First-principles data

## Mg3Zn5Se4Te4 (space group Pm), Cd substituting for Zn (site 1 of 5), 1 in 10
r2SCAN meta-GGA results
a-axis lattice constant: 10.14 Å
lattice constant b: 4.269 Å
c-axis lattice parameter: 10.17 Å
average nearest-neighbor distance at the 4-coordinate dopant site: 2.762 Å
lattice volume change on a per-atom basis: 1.331 %

## Sc5SbSe5 (space group C2/m), (100) facet, slab thickness = 5.8 Å
r2SCAN meta-GGA results
ionisation energy: 3.75 eV

## PdSe2 (space group Pa-3), beryllium substitutional on palladium (Be_{Pd}), site fraction 1/16
DFT (PBEsol) results
near-Fermi-level density of states (DOS, window half-width ≈ 0.4 eV): 0.561 states/eV per atom

## CsRb3Cu2As2 (space group Pm), Sn substituting for As (9-fold site), 25% Sn
PBEsol+U results
total magnetic moment per cell: 1 μ_B
highest spin magnetic moment among all atomic sites: 0.298 μ_B